formula & system & functional & remark & result \\
\hline
SiH2F_ads → SiH2_ads + F_ads step on the Ru/Si-terminated surface of CsCl-type RuSi(110) & - & harmonic transition-state theory on optB88-vdW//rev-vdW-DF2 & the same calculation in rev-vdW-DF2 missed its lab check on barriers & log10 k_fwd (s⁻¹) at 200 °C 3.9; log10 k_fwd (s⁻¹) at 300 °C 5.4; log10 k_fwd (s⁻¹) at 400 °C 6.4; log10 kb (s⁻¹ per site, unit coverages) at 300 °C 11.3 \\
TiBr4* + H* → TiBr3* + HBr* on the Si-terminated C49-TiSi2(021) surface (lattice parameters a < c < b) & - & harmonic transition-state theory on r2SCAN+rVV10//rev-vdW-DF2 & the same calculation in rev-vdW-DF2 missed its lab check on barriers; probably too high; only an estimate, as no saddle converged & log10(kf/s⁻¹) at 200 °C, per site at unit coverages 6.6; log10(kf/s⁻¹) at 300 °C, per site at unit coverages 8.0; log10(kf/s⁻¹) at 400 °C, per site at unit coverages 9.0 \\
MoCl4* → MoCl3* + Cl* on Mo(110) precovered with 23.2 B/nm² & surface cell area 1.12 nm² & harmonic transition-state theory on rev-vdW-DF2 & this method missed its lab check on clean surfaces' barriers; an adsorbed state may be short-lived; the barrier may be too low, as DFT didn't follow the whole path; may be too fast, as any rise to the separated fragments isn't counted & log10 k_fwd (s⁻¹) at 200 °C 4.7; log10 k_fwd (s⁻¹) at 300 °C 6.2; log10 k_fwd (s⁻¹) at 400 °C 7.3 \\
the reaction CNH2* → CNH* + H* on Si-terminated Mo3Si(110) & - & harmonic transition-state theory on r2SCAN+rVV10//rev-vdW-DF2 & the same calculation in rev-vdW-DF2 missed its lab check on barriers & log10 k_fwd (s⁻¹) at 200 °C 2.8; log10 k_fwd (s⁻¹) at 300 °C 4.7; log10 k_fwd (s⁻¹) at 400 °C 6.0; log10 kb (s⁻¹ per site, unit coverages) at 300 °C 5.9 \\
the reaction Al(N(CH3)2)3* + TaBr5* → Al(N(CH3)2)3Br* + TaBr4* on Al-terminated Al3Ta(110) & - & harmonic transition-state theory on optB88-vdW//rev-vdW-DF2 & the same calculation in rev-vdW-DF2 missed its lab check on barriers & log10(kf/s⁻¹) at 200 °C, per site at unit coverages 2.3; log10(kf/s⁻¹) at 300 °C, per site at unit coverages 4.3; log10(kf/s⁻¹) at 400 °C, per site at unit coverages 5.6; log10 kb (s⁻¹ per site, unit coverages) at 300 °C -1.6 \\
cleavage of hydrogen from surface-bound SiHI3, with SiI3 and H both staying adsorbed, on NbSi2(10-12) terminated by silicon & - & harmonic transition-state theory on r2SCAN+rVV10//rev-vdW-DF2 & the same calculation in rev-vdW-DF2 missed its lab check on barriers; an adsorbate has partly split; the path may rise further; only an estimate, as no saddle converged & log10 k_fwd (s⁻¹) at 200 °C 8.7; log10 k_fwd (s⁻¹) at 300 °C 9.4; log10 k_fwd (s⁻¹) at 400 °C 9.9 \\
reaction Ir(acac)* → Ir* + acac* on Si-terminated IrSi(011) (axes b < a < c) & acac: acetylacetonate & harmonic transition-state theory on r2SCAN+rVV10//rev-vdW-DF2 & the same calculation in rev-vdW-DF2 missed its lab check on barriers; the barrier may be too low, as DFT didn't follow the whole path & log10 k_fwd (s⁻¹) at 200 °C 2.3; log10 k_fwd (s⁻¹) at 300 °C 4.1; log10 k_fwd (s⁻¹) at 400 °C 5.4; log10 kb (s⁻¹ per site, unit coverages) at 300 °C 6.7 \\
Ti(CH2)Cl3(a) → TiCl3(a) + CH2(a), TiN(100), N/Ti termination & - & harmonic transition-state theory on RPBE//rev-vdW-DF2 & an earlier saddle may be higher & log10 k_fwd (s⁻¹) at 200 °C -9.6; log10 k_fwd (s⁻¹) at 300 °C -5.7; log10 k_fwd (s⁻¹) at 400 °C -2.9; log10 kb (s⁻¹ per site, unit coverages) at 300 °C 7.2 \\
the reaction cyclo[CH2CHCHCHCHCH]* → C6H6* + H* on Rh(211) & - & harmonic transition-state theory on optB88-vdW//rev-vdW-DF2 & the same calculation in rev-vdW-DF2 missed its lab check on barriers & log10 k_fwd (s⁻¹) at 200 °C 9.1; log10 k_fwd (s⁻¹) at 300 °C 9.8; log10 k_fwd (s⁻¹) at 400 °C 10.3; log10 kb (s⁻¹ per site, unit coverages) at 300 °C 3.8 \\
the reaction Ru(EtCp)(dmpd)* → Ru(cyclo[C(CH2CH3)CCHCHCH])(dmpd)* + H* on Ru(10-15) & dmpd: 2,4-dimethylpentadienyl & harmonic transition-state theory on RPBE//rev-vdW-DF2 & the barrier may be far too high, as the path may not begin at the reactant's lowest pose & log10 k_fwd (s⁻¹) at 200 °C 2.8; log10 k_fwd (s⁻¹) at 300 °C 4.6; log10 k_fwd (s⁻¹) at 400 °C 5.8; log10 kb (s⁻¹ per site, unit coverages) at 300 °C -3.3; log₁₀ of the surface reaction probability per collision from the gas phase at 300 °C -0.1 \\
cleavage of oxygen from surface-bound MoOBr2, with MoBr2 and O both staying adsorbed, on Mo5Si3(110) terminated by silicon & - & harmonic transition-state theory on RPBE//rev-vdW-DF2 & the saddle has no imaginary mode on a rigid slab; the barrier may be too low, as DFT didn't follow the whole path & log10 k_fwd (s⁻¹) at 200 °C 13.0; log10 k_fwd (s⁻¹) at 300 °C 13.1; log10 k_fwd (s⁻¹) at 400 °C 13.1; log10 kb (s⁻¹ per site, unit coverages) at 300 °C 7.2 \\
*CH3N(CH)CH2CN(CH3)CH3 → *CH3N(C)CH2CN(CH3)CH3 + *H over Ni(111) & - & harmonic transition-state theory on optB88-vdW//rev-vdW-DF2 & the same calculation in rev-vdW-DF2 missed its lab check on barriers & log10 k_fwd (s⁻¹) at 200 °C 11.0; log10 k_fwd (s⁻¹) at 300 °C 11.5; log10 k_fwd (s⁻¹) at 400 °C 11.9; log10 kb (s⁻¹ per site, unit coverages) at 300 °C 6.2 \\
CCHCHCHCHC* + O* → CCHCHCHCC* + OH* step on the (111) surface of Ir & - & harmonic transition-state theory on RPBE//rev-vdW-DF2 & - & log10(kf/s⁻¹) at 200 °C, per site at unit coverages -2.5; log10(kf/s⁻¹) at 300 °C, per site at unit coverages 0.4; log10(kf/s⁻¹) at 400 °C, per site at unit coverages 2.4; log10 kb (s⁻¹ per site, unit coverages) at 300 °C 2.0 \\
OH* dissociation into H* and O* on the Si-terminated (10-11) surface of hexagonal MoSi2 & - & harmonic transition-state theory on RPBE//rev-vdW-DF2 & - & log10 k_fwd (s⁻¹) at 200 °C 5.0; log10 k_fwd (s⁻¹) at 300 °C 6.4; log10 k_fwd (s⁻¹) at 400 °C 7.4; log10 kb (s⁻¹ per site, unit coverages) at 300 °C 2.9 \\
reaction Cu(P(CH3)3)(acac)* → Cu(CH3C(O)CHC(CH2)O)(P(CH3)3)* + H* on Al-terminated θ-CuAl2(001) & acac: acetylacetonate & harmonic transition-state theory on RPBE//rev-vdW-DF2 & a bond is so stretched that an adsorbate may be little more than its pieces; a reactant or product has no intact minimum & log10 k_fwd (s⁻¹) at 200 °C -3.8; log10 k_fwd (s⁻¹) at 300 °C -0.8; log10 k_fwd (s⁻¹) at 400 °C 1.3 \\
decomposition CH3OH* → CH2OH* + H* over MnP-structured RhSi (011), Si termination, axes b < a < c & - & harmonic transition-state theory on RPBE//rev-vdW-DF2 & - & log10 k_fwd (s⁻¹) at 200 °C -3.7; log10 k_fwd (s⁻¹) at 300 °C -1.0; log10 k_fwd (s⁻¹) at 400 °C 0.9; log10 kb (s⁻¹ per site, unit coverages) at 300 °C 0.1; log₁₀ of the surface reaction probability per collision from the gas phase at 300 °C -14.9 \\
NH3* + I* -> NH2* + HI* on Hf/N-terminated HfN (100) & - & harmonic transition-state theory on RPBE//rev-vdW-DF2 & the program warned about an electronic state; a lower path, on which other bonds change too, may exist; freeing the products takes more than this barrier; a lower minimum lies just before the saddle; probably too high; only an estimate, as no saddle converged; a reactant or product has no intact minimum & log10(kf/s⁻¹) at 200 °C, per site at unit coverages -9.1; log10(kf/s⁻¹) at 300 °C, per site at unit coverages -5.3; log10(kf/s⁻¹) at 400 °C, per site at unit coverages -2.6 \\
dissociation of adsorbed HCN into adsorbed CN and H on the Al/Ir-terminated IrAl(110) surface & - & harmonic transition-state theory on r2SCAN+rVV10//rev-vdW-DF2 & the same calculation in rev-vdW-DF2 missed its lab check on barriers & log10 k_fwd (s⁻¹) at 200 °C 3.4; log10 k_fwd (s⁻¹) at 300 °C 5.2; log10 k_fwd (s⁻¹) at 400 °C 6.5; log10 kb (s⁻¹ per site, unit coverages) at 300 °C 0.1; log₁₀ of the surface reaction probability per collision from the gas phase at 300 °C 0.0 \\
TaI5* + SiI3* → TaI4* + SiI4* on TaSi2(10-12) (Si termination) & - & harmonic transition-state theory on r2SCAN+rVV10//rev-vdW-DF2 & the same calculation in rev-vdW-DF2 missed its lab check on barriers; close to its periodic image, so may depend on the cell's size; a lower path, on which other bonds change too, may exist; the barrier may be far too high, as the path may not begin at the reactant's lowest pose; further bonds break past the saddle & log10(kf/s⁻¹) at 200 °C, per site at unit coverages 3.7; log10(kf/s⁻¹) at 300 °C, per site at unit coverages 5.3; log10(kf/s⁻¹) at 400 °C, per site at unit coverages 6.4; log10 kb (s⁻¹ per site, unit coverages) at 300 °C 7.5 \\
the reaction Co(CH3CH(CH2)CH3)(tmeda)Cl* + H* → Co(tmeda)Cl* + CH3CH(CH3)CH3* on Al/Co-terminated CoAl(110) & tmeda: tetramethylethylenediamine & harmonic transition-state theory on optB88-vdW//rev-vdW-DF2 & the same calculation in rev-vdW-DF2 missed its lab check on barriers; a bond is so stretched that an adsorbate may be little more than its pieces; the barrier may be far too high, as the path may not begin at the reactant's lowest pose; the path may not begin at the reactant's pose; further bonds break past the saddle & log10(kf/s⁻¹) at 200 °C, per site at unit coverages 1.3; log10(kf/s⁻¹) at 300 °C, per site at unit coverages 3.4; log10(kf/s⁻¹) at 400 °C, per site at unit coverages 4.8 \\
the reaction CH3C(O)CHCC* → CH2C(O)CHCC* + H* on Si-terminated CoSi2(111) & - & harmonic transition-state theory on rev-vdW-DF2 & this method missed its lab check on barriers; the surface itself rearranges & log10 k_fwd (s⁻¹) at 200 °C 0.0; log10 k_fwd (s⁻¹) at 300 °C 2.1; log10 k_fwd (s⁻¹) at 400 °C 3.7 \\
*SiHF2 → *SiHF + *F over W(110) & - & harmonic transition-state theory on r2SCAN+rVV10//rev-vdW-DF2 & the same calculation in rev-vdW-DF2 missed its lab check on barriers & log10 k_fwd (s⁻¹) at 200 °C 9.4; log10 k_fwd (s⁻¹) at 300 °C 10.0; log10 k_fwd (s⁻¹) at 400 °C 10.4; log10 kb (s⁻¹ per site, unit coverages) at 300 °C 8.1 \\
the reaction Ti(C2H5)I3* → TiI3* + C2H5* on Al-terminated Al3Ti(110) & - & harmonic transition-state theory on RPBE//rev-vdW-DF2 & the saddle has no imaginary mode on a rigid slab & log10 k_fwd (s⁻¹) at 200 °C 10.8; log10 k_fwd (s⁻¹) at 300 °C 11.3; log10 k_fwd (s⁻¹) at 400 °C 11.6; log10 kb (s⁻¹ per site, unit coverages) at 300 °C 7.7 \\
the reaction CH3CH(CH3)N* → CH3C(CH3)N* + H* on Cu(111) & - & harmonic transition-state theory on rev-vdW-DF2 & this method missed its lab check on barriers & log10 k_fwd (s⁻¹) at 200 °C 4.5; log10 k_fwd (s⁻¹) at 300 °C 6.1; log10 k_fwd (s⁻¹) at 400 °C 7.2; log10 kb (s⁻¹ per site, unit coverages) at 300 °C 3.3 \\